Simulation summary

1. ZnReF6 [R-3, rhombohedral], (11-20) facet, 12.9 Å film: r²SCAN magnetic moment 0.38 μB/atom
2. LaPdIn [P31m, trigonal], Pd_La^0, 27-atom cell, from the pure elements: PET-OMat-S (machine-learned potential) formation energy 1.80 eV